Ca2AuO2Cl in R-3m, +2% biaxial strain in the (0001) plane by DFT (PBEsol) => electron effective mass 0.56 electron masses
BaSrAu2S2H2 in P4mm by DFT (PBEsol) => electron effective mass 0.20 electron masses
InAlS2Se in Cmc2_1 by r2SCAN+D3(BJ) => electron effective mass 0.30 electron masses
AgAuSnO2 in C2/c by WC => electron effective mass 0.44 electron masses
Na2FeC5N6H4O3 in Pnnm, -1% biaxial strain in the (001) plane by DFT-LDA => electron effective mass 8.85 electron masses
In4Ga2Se5S in P3m1 by vdW-DF => electron effective mass 0.13 electron masses
C7H8N4Se in P2_1 by rev-vdW-DF2 (remark: doubtful) => electron effective mass 5.22 electron masses
SiSn in F-43m, -0.75% (111) biaxial strain by hybrid DFT (HSE06) (remark: doubtful) => electron effective mass 0.26 electron masses
SnC2O4 in C2/c, -0.5% (001) biaxial strain by r2SCAN+rVV10 (remark: doubtful) => electron effective mass 3.98 electron masses
TeAsI in P3m1 by vdW-DF => electron effective mass 0.34 electron masses
BaZnMnO4 in Fmm2 by DFT (PBEsol) (remark: doubtful: it relaxed to a cell whose proportions differ from the given one's by over 8%) => electron effective mass 0.44 electron masses
BaSrAs2O6 in Cm by DFT (r2SCAN) => electron effective mass 0.37 electron masses
Cs2MnF6 in P-3m1 by DFT (PBEsol) (remark: doubtful) => electron effective mass 9.08 electron masses
Mg2CdHg2Te5 in C222_1 by DFT (r2SCAN) => electron effective mass 0.10 electron masses
Cs2Al2Se3S in Pm by DFT-LDA => electron effective mass 0.31 electron masses
K3Na2AuO2Te in P-4m2, -1% biaxial strain in the (001) plane by r2SCAN+D4 => electron effective mass 1.02 electron masses
GeSiO4 in Fdd2, +1.5% uniaxial strain along [001] by DFT (r2SCAN) => electron effective mass 0.50 electron masses
K2SrCdSb2 in P-4m2, on the lattice of Rb2SrCdSb2 by DFT (r2SCAN) => electron effective mass 0.13 electron masses
Mg2CdZn2Se5 in I-4m2 by DFT (r2SCAN) => electron effective mass 0.16 electron masses
C2H4N2O2 in P2_1/c, P = 6 GPa by LAK => electron effective mass 1.01 electron masses
tetragonal PbTiO3, under +1.5% shear between [110] and [001] by DFT (r2SCAN) (remark: doubtful) => electron effective mass 0.99 electron masses
Pb4HgSe5 in R-3m by DFT (r2SCAN) (remark: doubtful) => electron effective mass 0.25 electron masses
AgGaS2 in R3m, on the lattice of AgAlS2 by DFT (PBEsol) => electron effective mass 0.29 electron masses
La2PbZrO6 in R3 by DFT (r2SCAN) => electron effective mass 2.30 electron masses
rock salt NaF, -0.8% (001) biaxial strain by DFT (PBEsol) => electron effective mass 0.56 electron masses
TiGeSi2O8 in Pm by mTASK => electron effective mass 1.21 electron masses
calcite-type ZnCO3 by DFT (PBEsol) => electron effective mass 0.67 electron masses
Sn2ZnSSe2 in Cmc2_1 by DFT (PBEsol) (remark: doubtful) => electron effective mass 0.22 electron masses
Rb4NaInLi2Te4 in I-42m by optB86b-vdW => electron effective mass 0.41 electron masses
BaGa2GeO6 in R3, R3 order with 33% unlike pairs by TM => electron effective mass 0.39 electron masses
NaSbO3 in Cmcm, +1% [010] uniaxial strain by LAK => electron effective mass 0.42 electron masses
rhombohedral NaN3 by DFT-LDA => electron effective mass 1.35 electron masses